According to r²SCAN+SOC, the (110) surface of ScInN2 [P4/mmm] (11.5 Å film) (remark: doubtful: it includes the strain energy of another functional's geometry) has a surface energy per unit area of 1.15 J/m^2.

In the lab, YAlO3 (perovskite, Pnma) shows a formation enthalpy of -1813.4 kJ/mol (298 K). According to PBE, YAlO₃ [R3̄c] has a ΔE_f of -3.31 eV atom⁻¹.